Simulation summary

1. Ba2CoAuN in #123, -1% biaxial strain in the (001) plane: r²SCAN (remark: doubtful) E_strain 2.303 meV per atom
2. C4H5N3O5 in #2, -1.2% biaxial strain in the (001) plane: rVV10 E_strain 0.337 meV per atom, average of the two in-plane principal stresses (tension taken as positive) -0.455 GPa
3. HfZrIr2Co2In2 in P-4m2, -0.8% biaxial strain in the (001) plane: GGA-PBEsol (remark: doubtful) E_strain 1.405 meV per atom
4. Ba6Sr5CaMg4 in #12, +2% biaxial strain in the (010) plane, other dimensions held: MACE-MPA-0 (machine-learned potential) E_strain 3.684 meV per atom, average of the two in-plane principal stresses (tension taken as positive) 0.587 GPa
5. Mg2RuH6 in #225, +2% uniaxial strain along [111], other dimensions held: GGA-PBEsol E_strain 1.022 meV per atom, σ (uniaxial, tension positive) 2.942 GPa
6. hexagonal URe2, +1% uniaxial strain along [0001]: MACE-MPA-0 (machine-learned potential) E_strain 1.160 meV per atom, σ (uniaxial, tension positive) 2.067 GPa
7. Fe2Sb3 in #167, -0.75% biaxial strain in the (0001) plane: GGA-PBEsol E_strain 1.095 meV per atom, average of the two in-plane principal stresses (tension taken as positive) -1.216 GPa
8. Hf3FeRh2 in #123, +2.4% biaxial strain in the (001) plane: MACE-MPA-0 (machine-learned potential) E_strain 8.941 meV per atom, average of the two in-plane principal stresses (tension taken as positive) 3.797 GPa
9. ZnAl2Se4 in #166, +2% biaxial strain in the (0001) plane: MACE-MPA-0+D3(BJ) (machine-learned potential) E_strain 6.637 meV per atom, average of the two in-plane principal stresses (tension taken as positive) 2.232 GPa
10. NiPt6In in #123, +1% biaxial strain in the (100) plane: MACE-MPA-0 (machine-learned potential) E_strain 1.801 meV per atom, average of the two in-plane principal stresses (tension taken as positive) 1.803 GPa
11. TiW2Mo4Al in #160, +2% uniaxial strain along [0001]: EAM (force field) E_strain 4.894 meV per atom, σ (uniaxial, tension positive) 4.760 GPa
12. wurtzite InN in #186, +2.25% biaxial strain in the (0001) plane, other dimensions held: LDA E_strain 15.62 meV per atom, average of the two in-plane principal stresses (tension taken as positive) 6.907 GPa